First-principles data

- free-standing (101) slab of polar orthorhombic (Pca21) ZrO₂ with 8 cation layers, polar c axis, 1×2 supercell, 1 OH⁻ adsorbed on the positive surface and as many H⁺ on the negative surface per 74 Å² cell: one-shot HSE06 on r2SCAN+rVV10 orbitals and geometries (remark: not checked against measurements; sensitive to the arrangement of H; the k-mesh can miss a band edge) electron affinity (EA) based on the bulk conduction band edge, on the face with positive polarisation charge 1.24 eV, depth of the bulk conduction band minimum below the vacuum level of the negative polar face 2.07 eV
- MoO₂Br₂* + H* → MoO₂Br* + HBr* on the Si-terminated (101̄1) surface of hexagonal MoSi₂: rev-vdW-DF2 (remark: this method missed its lab check) energy barrier measured from the isolated adsorbed reactants 1.47 eV
- a-Ga-Zn-O (cation ratio Ga:Zn = 1:5), H atom (neighbours Zn at 1.72 Å (which has 3 O); nearest O at 2.41 and 2.43 Å) with the most spin in its sphere at an O vacancy holding two H (charge +1; as two H on metals; the missing O was bonded to 2 Ga and 1 Zn; nearest metals Ga at 1.7 Å, Zn at 1.8 Å, Ga at 2.9 Å, Zn at 3.5 Å and Zn at 3.5 Å): DFT-r2SCAN (remark: a learned potential made the glass; this form is never the stable one in HSE06) isotropic part of the ¹H hyperfine tensor 829 MHz, ¹H hyperfine coupling tensor principal component (smallest in magnitude) 828 MHz, principal value of A(¹H) with the second-largest magnitude 829 MHz, A_max(¹H) (hyperfine principal value of largest magnitude) 831 MHz
- polar o-Hf₀.₅Zr₀.₅O₂ with 3.12% of the cations replaced by Sr and 1.56% of the O sites left vacant as compensation, (111) film, in-plane biaxial strain +1%, a single quasi-random Zr₁₆Hf₁₅SrO₆₃ configuration: r2SCAN+rVV10 volume/cation 34.15 Å3, ⟨δ_polar⟩ of the anions from fluorite sites 0.272 Å, average in-plane normal stress, (σ1 + σ2)/2, tension positive 3.4 GPa
- iridium vacancy on the (311) face of fcc iridium, unreconstructed surface: DFT-r2SCAN (remark: not checked against measurements) attempt frequency ν0 (Vineyard) along [01̄1] 44 THz, absolute value of the imaginary vibrational frequency at the transition state, along [01̄1] 1.1 THz
- gas-phase DI channel e⁻ + SbH₂F → 2e⁻ + SbHF⁺ + H: B2GP-PLYP-D3(BJ)//ωB97X-D3(BJ) (remark: not checked against measurements) 0 K thermochemical limit for the reaction 11.29 eV
- WC-type molybdenum monocarbide, after r2SCAN structural relaxation: PBEsol + Boltzmann transport with a constant mean free path (remark: the same calculation in r2SCAN missed its lab check) effective carrier density derived from the magnitude of the averaged Hall coefficient at 295 K 1.46 ×10²² cm⁻³, Hall mobility at 295 K normalized to a 1 nm mean free path 2.61 cm2/V·s
- β-Si3N4(0001) with 6.0 NH2 and 6.0 NH per nm², reaction N-H* + ZrCl4 → N-ZrCl3* + HCl (first ligand exchange), 1.50 nm² cell: RPBE//r2SCAN+rVV10 (remark: not checked against measurements; other bonds change too) ΔE_ads before reaction (negative if bound) -0.24 eV